First-principles data

1. MnAlCl5 (C2/c): r2SCAN+U+rVV10 shifted to the HSE06 gap refractive index at long wavelengths 1.71, electronic permittivity 2.93, refractive index at 589 nm 1.74, birefringence at long wavelengths 0.037, birefringence at 589 nm 0.041, Abbe number 41 [measured: MnAlCl5 (phase not stated): refractive index = 1.73 (single crystal, at 589 nm, least principal value)]
2. Cs2KFeOF5 (I4mm): r2SCAN+U shifted to the HSE06 gap refractive index at 589 nm (across c) 1.57, refractive index at 589 nm (along c) 1.77
3. orthorhombic BaAgScS<sub>3</sub> (Cmcm, No. 63): r2SCAN shifted to the HSE06 gap refractive index at 589 nm (along a) 2.78, refractive index at 589 nm (along b) 2.63, refractive index at 589 nm (along c) 2.78
4. Hf4FeCoP2 (Pm): r2SCAN meta-GGA (remark: metallic, and in good metals electrons carry most of the heat) bulk over shear modulus 1.74, longitudinal sound speed 5.05 km/s, transverse sound speed 2.88 km/s, mean sound speed 3.20 km/s, Debye temperature 376 K, minimum lattice thermal conductivity 0.94 W/(m K)